DFT results

Compound  Case  Method  Shortest bond from adsorbate Al to surface S [Å]
AlMe3 adsorbed on a free monolayer of MoS2  molecular adsorption, coverage 0.72 nm⁻²  r2SCAN+rVV10  2.80